First-principles data

We ran HSE on InGaSn₂S₅ (Cmc2₁) and found that its computed direct band gap is 1.65 eV, its computed band gap in the presence of spin-orbit coupling is 1.18 eV and its computed smallest direct gap including spin–orbit coupling (SOC) is 1.63 eV.

We ran r²SCAN on Gd₂AgSi₃ (Imm2) and found that its cell volume per atom is 20.2 Å³ per atom.

We ran r2SCAN+rVV10 on the 121Sb Mössbauer parameters of LaInSb₂ (P4/mmm) and found that its δIS (Sb, rel. to InSb) is -1.58 mm/s, its nuclear quadrupole coupling constant of antimony is -13.47 mm/s, its electric field gradient Vzz at Sb is 30.7 ×10²¹ V/m² and its asymmetry parameter of the electric field gradient at Sb is 0.04.

When LaRuZn₄ (Pmma) is calculated with r²SCAN, the ωp is 3.67 eV, the RMS Fermi velocity is 4.62 ×10⁵ m/s, the interconnect figure of merit ρλ is 17.9 ×10⁻¹⁶ Ω m², the lowest free-carrier plasma energy is 2.88 eV, the plasma frequency along the direction where it is highest is 4.01 eV and the product of bulk resistivity and mean free path (ρ0λ) along the optimal axis is 14.7 ×10⁻¹⁶ Ω m².

When LaPt₂In₂ (I4/mmm) is calculated with r²SCAN, the unscreened free-electron (Drude) plasma energy is 5.50 eV, the minimum unscreened ħω_p over polarizations is 4.91 eV, the lowest plasmon energy is 12.27 eV, the localised surface plasmon Q factor (−ε1/ε2) for 633 nm light is 0.34, the solar absorptivity of the opaque material is 38 % and the visible light transmission (VLT) through a 10 nm film is 43 %.

When Tl₂HgPuCl₆ (R3) is calculated with r2SCAN+rVV10, the mh (∥ ab) is 3.7 m_0 and the effective mass of holes in the c direction is 2.1 m_0.

When TaNb₅Ru₆ (Immm) is calculated with r²SCAN, the ωp is 3.85 eV, the RMS Fermi velocity is 3.80 ×10⁵ m/s, the interconnect figure of merit ρλ is 14.0 ×10⁻¹⁶ Ω m², the lowest free-carrier plasma energy is 3.48 eV, the plasma frequency along the direction where it is highest is 4.46 eV and the product of bulk resistivity and mean free path (ρ0λ) along the optimal axis is 11.0 ×10⁻¹⁶ Ω m².

We ran r²SCAN on PdAgZn₂ (P4/mmm) and found that its R(450 nm) is 47 %, its R(550 nm) is 83 %, its R(633 nm) is 91 % and its R(650 nm) is 92 %.